When hexagonal V2CAs in P63/mmc is calculated with BEEF-vdW, the spin moment per V atom is 0.00 μB.
When cubic Ru2VGe in Fm-3m is calculated with BEEF-vdW, the spin moment per V atom is 1.00 μB.
When monoclinic LaVI5O16 in P21/c is calculated with DFT (PBEsol), the spin moment per V atom is 0.64 μB.
We ran BEEF-vdW on KV4O10 in Cmcm and found that its spin moment per V atom is 0.20 μB.
We ran HSE06+D3 on monoclinic NaV2O4 in C2/c and found that its spin moment per V atom is 1.15 μB.